First-principles data

At the MACE-MPA-0 (machine-learned potential) level, In2GaNSb2 (space group P3m1) shows an average volume per atom of 26.7 Å³/atom.